First-principles data

* B5AlN4P2 in R3: PBEsol directional harmonic mean hole mass ⟨1/mh*⟩⁻¹ 0.748 m0
* InNaAs in C2/m, (001) plane strained biaxially by -0.5%: PBEsol calculated band gap 0.0 eV
* V2Ni2O7 in C2/c: r2SCAN (remark: not the ground state) lattice constant a 7.523 Å, lattice parameter b 8.084 Å, cell parameter along the c axis 10.13 Å, density 3.834 g cm⁻³, mean nearest-neighbor separation 1.740 Å, lattice angle β of the conventional cell 111.4 °
* Ni3Pt4Pd in I4/mmm: PBEsol C13 197.2 GPa, C33 306.7 GPa, C44 123.2 GPa, maximum site-projected spin moment 0.728 μB, Voigt-Reuss-Hill Poisson ratio ν_VRH 0.329, polycrystalline longitudinal sound velocity 4.748 km s⁻¹
* WNb2TaC4 in R3m: PET-OMAD-S (machine-learned potential) lowest zone-center optical phonon frequency (negative if imaginary) 77.15 cm⁻¹
* C6H4N2Se in P21/c, pressure: 3 GPa: GW (G0W0 from r2SCAN) calculated band gap 5.1 eV
* In8La2SrBa5 in I4/mmm, (100) plane strained biaxially by +2%: PET-OMat-S (machine-learned potential) E_strain 5.260 meV/atom, mean biaxial stress (tension positive) 1.144 GPa
* Ga4Cu4Pd4Ti2ZrHf in I-42m: r2SCAN enthalpy of formation -0.5 eV per atom
* VAlSe4 in P2/m, cell parameters taken from AlTaSe4: rev-vdW-DF2 net magnetization 0.1 μB/atom
* D022 Al3Ti in I4/mmm: LDA calculated band gap 0.0 eV [observed: Al3Ti (phase not stated): band gap = 0 eV (metallic, no gap)]
* ZrTi2SnS8 in C2/m, +3% shear strain between [010] and [001]: GFN1-xTB (tight binding) electronic DOS in a window of about ±0.4 eV centered on the Fermi energy 0.501 states/eV per atom, E_strain 0.823 meV/atom, τ 0.427 GPa
* Zn2SiO4-V in Imma: r2SCAN calculated Eg (direct) 3.084 eV [observed: Zn2SiO4 (willemite, R-3): band gap = 5.4 eV]
* C34H44 in P-1, at 0.5 GPa: HSE06+D3 calculated band gap 2.2 eV
* Pt2Ta3ZrGe4 in P1, P1 configuration, 44% heteroatomic pairs: PBEsol enthalpy of formation -0.5 eV per atom
* C12H12Cl4AuN2 in P-1, pressure: 2 GPa: rVV10 electronic DOS in a window of about ±0.4 eV centered on the Fermi energy 0.096 states/eV per atom
* SrMnCl4 in P2/m, spins parallel: HSE06 calculated band gap 4.9 eV